With SevenNet-0 (machine-learned potential), we obtain for SiGeO4 [C222_1] a ΔH_mix relative to GeO2 (P41212) and SiO2 (P41212) of 13.87 meV atom⁻¹.